Calculated properties

compound  system  functional  result
the gas-phase ligand exchange TiCpCl3 + AlCl3 → TiCl4 + AlCpCl2  -  ωB97X-D3(BJ)  length of the newly formed Ti–Cl bond in the first product 2.16 Å; MBO(Ti–Cl) for the new bond in the first product 1.20; Hirshfeld partial charge on the Ti atom of the first product 0.42 e; length of the newly formed Al–C bond in the second product 2.19 Å; MBO of the newly formed Al–C bond in product 2 2.18; partial atomic charge of aluminum in the second product (Hirshfeld method) 0.46 e
gas-phase protolysis TiCpCl3 + HCl → TiCl4 + CpH  -  ωB97X-D3(BJ)  length of the newly formed Ti–Cl bond in the first product 2.16 Å; MBO(Ti–Cl) for the new bond in the first product 1.20; Hirshfeld partial charge on the Ti atom of the first product 0.42 e; length of the newly formed H–C bond in the second product 1.11 Å; MBO of the newly formed H–C bond in product 2 0.92
product complex (PC) for the abstraction TiCl4(g) + GeH3(g) → TiCl3(g) + GeH3Cl(g)  doublet state  ωB97X-D3(BJ)  length of the Ti–Cl bond that is cleaved in the reaction 2.46 Å; Ti-Cl Mayer bond order (bond broken by the reaction) 0.47; Ge–Cl distance (bond formed in the reaction) 2.23 Å; Mayer bond order of the Ge–Cl bond formed in the reaction 0.76